First-principles data

crystal  theory  result
S-doped Cu Σ9(221) grain boundary (open substitutional site, 2× cell)  PET-MAD (a learned potential)  ΔE_seg per defect -0.41 eV; excess volume per unit grain boundary area 0.603 Å
Σ3(111) grain boundary in Mo with S at interstitial site 1  PET-MAD (a learned potential)  ΔE_seg per defect -1.89 eV; grain-boundary energy γGB 0.0417 J m⁻²; excess volume per unit grain boundary area 0.723 Å